Computed values

| Crystal | Space group | Method | ΔE(VB1–VB2) [eV] |
|---|---|---|---|
| Ag2TiGeO5 | Cmc21 | DFT (r2SCAN) | 0.00 |
| antimony(III) oxychloride (SbOCl) | P2<sub>1</sub>/c | DFT (r2SCAN) | 0.00 |
| LiBa<sub>2</sub>ReN<sub>4</sub> | P2<sub>1</sub>/m | DFT (r2SCAN) | 0.00 |
| CsTiO(AsO<sub>4</sub>) | Pna2<sub>1</sub> | DFT (r2SCAN) | 0.00 |
| Ra<sub>2</sub>LaPaO<sub>6</sub> | Fm-3m | DFT (r2SCAN) | 0.00 |
| Ba<sub>2</sub>Pb(AsO<sub>4</sub>)<sub>2</sub> | R-3m | DFT (r2SCAN) | 0.32 |
| LiLa<sub>2</sub>AsO<sub>6</sub> | C2/m | DFT (r2SCAN) | 0.18 |
| Sr<sub>2</sub>ZnPdO<sub>5</sub> | Cmc2<sub>1</sub> | DFT (r2SCAN) | 0.02 |